{"formula": "4H-SiC", "case": "pair made of a missing carbon atom and a missing silicon atom, 4H polytype, charge +1, spin 3/2, on the hexagonal site of C and the hexagonal site of Si, about C3v symmetry, nucleus: Si with 4 C at 1.85 to 1.89 Å, 1.85 Å from the atom with the most spin, mean of 3 alike", "xc": "DD-PBE0 on HSE06 geometries", "remark": "a state with opposed spins is lower; not HSE06's ground state", "net spin on the atom (in its Voronoi cell) [electrons]": 0.009}
{"formula": "c-Si", "case": "pair made of a lattice vacancy and an interstitial fluorine atom, charge 0, spin 1/2, about Cs symmetry, nucleus: Si with 3 Si at 2.32 to 2.33 Å, with the most spin", "xc": "r2SCAN on HSE06 geometries", "net spin on the atom (in its Voronoi cell) [electrons]": 0.542}
{"formula": "beta-Si₃N₄", "case": "interstitial iron atom, charge -2, spin 1, about Cs symmetry, nucleus: Si with 4 N at 1.79 to 1.89 Å and 1 Fe at 2.29 Å, 2.29 Å from the atom with the most spin, mean of 2 alike", "xc": "DD-PBE0 on HSE06 geometries", "net spin on the atom (in its Voronoi cell) [electrons]": -0.110}
{"formula": "monoclinic HfO₂", "sg": "P2₁/c", "case": "interstitial cobalt atom, charge +1, spin 1, about Ci symmetry, nucleus: Hf with 7 O at 2.03 to 2.27 Å, 4.7 Å from the atom with the most spin, mean of 2 alike", "xc": "HSE06 hybrid DFT", "net spin on the atom (in its Voronoi cell) [electrons]": 0.002, "net d spin on the atom (in its PAW sphere) [electrons]": 0.001}
{"formula": "theta-Al₂O₃", "case": "fluorine dopant on an oxygen site, charge 0, spin 1/2, on the O site with 3 Al at a mean 1.79 Å, about Cs symmetry, nucleus: Al with 6 O at 1.84 to 2.01 Å, 3.23 Å from the atom with the most spin, mean of 2 alike", "xc": "HSE06 hybrid DFT", "remark": "this charge is never the stable one", "net spin on the atom (in its Voronoi cell) [electrons]": 0.006, "net s spin on the atom (in its PAW sphere) [electrons]": 0.003, "net p spin on the atom (in its PAW sphere) [electrons]": 0.003, "net d spin on the atom (in its PAW sphere) [electrons]": 0.001}
{"formula": "α-quartz SiO₂", "case": "phosphorus dopant on an oxygen site, charge +1, spin 1, about C1 symmetry, nucleus: Si with 3 O at 1.58 to 1.60 Å and 1 P at 2.21 Å, 2.21 Å from the atom with the most spin", "xc": "PBEsol on HSE06 geometries", "remark": "the ground state is unsure", "net spin on the atom (in its Voronoi cell) [electrons]": 0.049}
{"formula": "m-ZrO₂", "case": "pair made of a native oxygen interstitial and a native oxygen interstitial, charge +1, spin 1/2, about C1 symmetry, nucleus: O with 1 O at 1.36 Å and 3 Zr at 2.22 to 2.83 Å, part of the defect and with the most spin", "xc": "r2SCAN on HSE06 geometries", "net spin on the atom (in its Voronoi cell) [electrons]": 0.519}
{"formula": "rutile SnO₂", "case": "gallium dopant on a tin site, charge +1, spin 1, about C2v symmetry, nucleus: Sn with 6 O at 2.06 to 2.07 Å, 4.68 Å from the atom with the most spin, mean of 2 alike", "xc": "PBEsol on HSE06 geometries", "remark": "not a gapped ground state in this method", "net spin on the atom (in its Voronoi cell) [electrons]": -0.001}